r2SCAN meta-GGA predicts that HfCuGe (hafnium copper germanide) (P6₃/mmc) has an absolute value of the nuclear quadrupole coupling constant of copper of 3.11 MHz, a maximum copper nuclear quadrupole resonance (NQR) frequency of 1.55 MHz, an EFG tensor eigenvalue V_zz for Ge of 3.69 ×10²¹ V/m², an EFG asymmetry parameter η at the Ge site of 0.00, an absolute value of the nuclear quadrupole coupling constant of germanium of 17.5 MHz and a maximum germanium nuclear quadrupole resonance (NQR) frequency of 2.91 MHz.